We ran HSE06 on Te replacing As (site 1 of 2) in ordered NbAs$_{0.25}$P$_{0.75}$ [Cm] (1 of 4 replaced) (remark: doubtful: the average over energy may be far from the value at the Fermi level itself, and can even change the other way) and found that its electronic DOS in a window of about ±0.4 eV centered on the Fermi energy is 0.225 states/eV per atom.
We ran r2SCAN+SOC on Mg replacing vanadium in A15 V$_{3}$Ir [Pm$\bar{3}$n] (1 of 24 replaced) and found that its electronic DOS in a window of about ±0.4 eV centered on the Fermi energy is 0.680 states/eV per atom.
When neutral antisite Cu on the Zn sublattice (site 1 of 2) in AgCuZn$_{2}$ [I$\bar{4}$m2] (supercell of 36 atoms) is calculated with HSE06, the electronic DOS in a window of about ±0.4 eV centered on the Fermi energy is 0.202 states/eV per atom.
When Co substituting for Ni in Ni4AgIn [F-43m] (1 in 16) is calculated with r2SCAN, the electronic DOS in a window of about ±0.4 eV centered on the Fermi energy is 0.886 states/eV per atom, the spin polarization ratio near the Fermi energy is -43.17 %, the cell spin magnetic moment is 8.739 μB and the maximum local spin moment is 1.987 μB.